Simulation summary

formula, symmetry, case, functional, WF [eV]
CoAl3, R-3m, "(11-20) surface, 7.0 Å film", PBEsol, 4.22
BiSbTe3, -, "neutral Te-on-Bi antisite in a sheet, 35-atom cell", LDA, 4.51